crystal & method & d(C–H) at the transition state for the bond being cleaved [Å] & TS imaginary mode frequency with a frozen slab (absolute value) [cm-1] & transition-state net Bader charge of the adsorbate [e] & zero-point vibrational energy correction to the forward reaction barrier [eV] \\
\hline
CH3CHC(O)CHCCHC* → CH2CHC(O)CHCCHC* + H* on Ru(0001) & rev-vdW-DF2 & 1.39 & 479 & -1.34 & -0.12 \\
CCH2CH2CHCCH2CHC* → CCH2CH2CCCH2CHC* + H* on Ir(211) & rev-vdW-DF2 & 1.43 & 670 & -0.89 & -0.18 \\